Calculated properties

## P replacing Al at the coincidence heterointerface of RuAl(110) and the Ta-terminated (0001) face of WC-prototype TaN, 1 solute per 1.51 nm², 6:10 surface unit cell match, twist angle 24.7°, TaN strain 1.6% and -0.5%
RPBE results
remark: not checked against measurements; an idealized interface, with no sites tried inside the TaN
E_seg at the most stable segregation site, relative to a substitutional site in bulk RuAl (negative if bound): -0.62 eV

## Ni substituting for Al at the metastable form of the coincidence interface of RuAl(110) with O-terminated α-quartz SiO2(0001), substituting on the most compressed Al site, one solute atom per 1.26 nm², matched at 10:6 surface cells, rotated by 0°, SiO2 strained by 1.1% and -1%
DFT (r2SCAN) results
remark: not checked against measurements; an idealized interface, with no sites tried inside the SiO2; the partner has distorted; the clean interface may be only metastable; the host has moments that may be an artifact; the interface was relaxed in a higher electronic state
segregation energy from substitutional solution in the RuAl bulk (negative when the solute is bound): 0.03 eV